Calculated properties

crystal	case	functional	remark	log10 of the first-order pre-exponential factor for reaction of the adsorbed species in s⁻¹ at 250 °C	log10(k/s⁻¹) from the adsorbed state at 250 °C
bare ruthenium(0001)	reaction [C2H5O]* + Ru(EtCp)(dmpd) → dmpd* + [C2H5O]Ru(EtCp) (Ru(EtCp)(dmpd) = (2,4-dimethylpentadienyl)(ethylcyclopentadienyl)ruthenium) at a full inhibitor layer of ethanol (bound by EtOH → C2H5O* + ½ H2; 5.7 per nm²), 10 Pa gas pressure, 1.57 nm² cell	transition-state theory on r2SCAN+rVV10	not checked against measurements; a higher saddle may lie on the way; an inhibitor lifts off the surface, over an unknown barrier; from a constrained structure, not a true saddle; with estimated vibrations	14.0	-13.2
a-HfO$_{2}$ (6.7 OH/nm²)	reaction InCp → In* + C5H5* (InCp = (cyclopentadienyl)indium), 10 Pa gas pressure, 1.19 nm² cell	transition-state theory on r2SCAN+rVV10	this method missed its lab check on sticking probabilities; one patch of a glass that a learned potential made; with estimated vibrations	11.9	6.3
bare Cu(111)	reaction Ru(EtCp)2 → Ru(EtCp)* + EtCp* (Ru(EtCp)2 = bis(ethylcyclopentadienyl)ruthenium) at a full inhibitor layer of octylphosphonic acid (bound by OctPO3H2 → PC8H18O3* + ½ H2; 5.4 per nm²), 1.48 nm² cell, gas at 10 Pa	transition-state theory on r2SCAN+rVV10	not checked against measurements; a surface atom is drawn up, over an unknown barrier; from a constrained structure, not a true saddle; the inhibitors move aside, over an unknown barrier; with estimated vibrations	13.9	-70.7
bare tungsten(110)	reaction AlEt3 → AlEt2* + Et* (AlEt3 = triethylaluminium) at a full inhibitor layer of aniline (bound by aniline → C6H6N* + ½ H2; 2.7 per nm²), 10 Pa gas pressure, 1.48 nm² cell	transition-state theory on r2SCAN+rVV10	not checked against measurements; an unconfirmed saddle; with estimated vibrations	13.0	-9.9
TiN(111), with a full layer of O in the places of the next N, and H on one O in three, carrying the product of O-H* + CoCp2 → O-Co(C5H5)* + CpH	reaction Co(C5H5)* + H2 → CoH(C5H5)* + H* (with that H on an atom that held the fragment), 10 Pa gas pressure, 0.93 nm² cell	transition-state theory on r2SCAN+rVV10	not checked against measurements; the precursor's own reaction is doubtful; the reference surface isn't in its lowest form; with estimated vibrations	9.7	5.9